First-principles data

isolated neutral Hf–Tl diatomic system, most stable electronic state found; scalar-relativistic r2SCAN; HOMO energy at 1 Å: -4.07 eV; HOMO energy at 1.1 Å: -4.34 eV; HOMO energy at 1.2 Å: -4.56 eV; HOMO energy at 1.3 Å: -4.27 eV; HOMO energy at 1.4 Å: -3.94 eV; HOMO energy at 1.5 Å: -3.62 eV